r2SCAN+U predicts that tetragonal O10 Pa1 Pu4 (I4/m) has a net spin moment of 1.13 μB/atom.
r2SCAN predicts that Mg3Ga2Sn (P4/mmm) has a formation energy of -0.10 eV atom⁻¹.
r2SCAN gives orthorhombic In1 Ir2 Rh1 Sn2 Y3 (Amm2) an ω_p of 3.41 eV, a Fermi-surface rms average of v_F of 3.47 ×10⁵ m/s, a ρ_0λ product of 17.0 ×10⁻¹⁶ Ω m², a lowest plasma frequency ω_p of 2.87 eV, a largest intraband plasma frequency of 4.21 eV and a ρ_0λ along the best axis of 12.3 ×10⁻¹⁶ Ω m².
r2SCAN predicts that orthorhombic Ba2 Sn1 Zn3 (Fmmm) has a real part ε_1 of the complex permittivity for 633 nm light of -4.4 and an optical dielectric constant (imaginary part, 633 nm) of 9.0.
r2SCAN gives monoclinic As1 Ca1 P1 (Pm) a shear modulus of 36.0 GPa, a Young's modulus (Y) of 88.7 GPa, a Poisson's ratio of 0.23, a mass per unit volume of 3.71 g/cm3, a bulk modulus −V(∂P/∂V) of 53.5 GPa and a universal anisotropy index (5G_V/G_R + K_V/K_R − 6) of 0.45.
r2SCAN+U predicts that rhombohedral Ce6 Nb1 O12 (R-3) has an ω_p of 0.21 eV, a Fermi-surface rms average of v_F of 0.14 ×10⁵ m/s, a ρ_0λ product of 166 ×10⁻¹⁶ Ω m², a lowest plasma frequency ω_p of 0.20 eV, a largest intraband plasma frequency of 0.21 eV and a ρ_0λ along the best axis of 158 ×10⁻¹⁶ Ω m².
r2SCAN predicts that hexagonal Au2 Cu1 Hf3 Zn3 (P-62m) has a number of 3d electrons per zinc atom in filled states of 9.9 and an occupied Zn 3d band centre relative to E_F of -7.36 eV.
r2SCAN shifted to the HSE06 gap gives hexagonal C1 Cs1 Np1 O5 (P6₃/mmc) a RI at 589 nm (polarization ⊥ c) of 1.64 and a refractive index n_c at 589 nm of 1.77.
r2SCAN gives Ca2FeAuN (P4/mmm) an interband imaginary permittivity ε″ at 3 eV of 6.8 and an interband imaginary permittivity ε″ at 5 eV of 5.3.
r2SCAN+rVV10 predicts that rhombohedral Br3 Sc1 (R-3) has a shear modulus of 9.9 GPa, a Young's modulus (Y) of 24.7 GPa, a Poisson's ratio of 0.25, a mass per unit volume of 3.95 g/cm3, a bulk modulus −V(∂P/∂V) of 15.3 GPa and a universal anisotropy index (5G_V/G_R + K_V/K_R − 6) of 1.3. As measured, Br3 Sc1 (R-3) has a density of 3.91 g/cm³ (293 K).
r2SCAN predicts that Sc6GeP2Se3 (C2/m) has a formation energy of -1.71 eV atom⁻¹.
r2SCAN+rVV10 gives triclinic Ba11 Nb6 S28 (P1) an elastic stiffness C44 of 14.2 GPa, an elastic stiffness C55 of 12.9 GPa, an elastic stiffness C66 of 19.1 GPa, an elastic stiffness C14 of 2.2 GPa, an elastic stiffness C15 of -2.6 GPa and an elastic stiffness C16 of 2.0 GPa.
r2SCAN predicts that monoclinic As1 P2 Sr2 Zn2 (C2/m) has a number of 3p electrons per phosphorus atom in filled states of 4.8 and a barycentre of the filled part of the P 3p band referenced to the valence band edge E_v of -2.99 eV.
r2SCAN gives tetragonal Cu1 Hf1 Pt2 (P4/mmm) an electronic density of states N(E_F) with SO coupling of 0.23 per eV per atom and a cohesive energy including spin-orbit coupling of 5.92 eV atom⁻¹.
r2SCAN gives cubic ordered Cu₄Se₀.₅S₂.₅ (F-43m) a real part ε_1 of the complex permittivity for 633 nm light of 2.3 and an optical dielectric constant (imaginary part, 633 nm) of 0.98.
r2SCAN predicts that orthorhombic Ge4 Pd4 Sr3 (Immm) has a nearest-neighbour spacing d(Ge–Ge) of 2.45 Å, a shortest Pd–Ge distance of 2.51 Å, a shortest Sr–Ge distance of 3.29 Å and a shortest Sr–Pd distance of 3.33 Å.